Simulation summary

## HZO (HfZrO4) (space group Pc), Ti_Hf–H_i pair, polar orthorhombic phase, Hf and Zr in alternate (001) planes, charge 0, spin 1/2, about C1 symmetry, nucleus: H with 1 O at 0.97 Å, 1 Ti at 2.30 Å and 1 Zr at 2.44 Å, part of the defect, 2.3 Å from the atom with the most spin
r2SCAN on HSE06 geometries results
¹H Fermi contact coupling: 4.45 MHz
¹H anisotropic hyperfine constant b (A∥ = a + 2b): 6.62 MHz
integrated spin magnetization in the atom's Voronoi volume: 0.011 electrons

## diamond-cubic germanium (space group Fd-3m), V_Ge–H_i pair, at the measured lattice, charge 0, spin 1/2, about Cs symmetry, nucleus: H with 1 Ge at 1.54 Å, part of the defect, 2.75 Å from the atom with the most spin
PBEsol on HSE06 geometries results
remark: probably depends on the cell's size; sensitive to the k-mesh; rough, as it's sensitive to the k-mesh
¹H Fermi contact coupling: -0.86 MHz
¹H anisotropic hyperfine constant b (A∥ = a + 2b): 1.39 MHz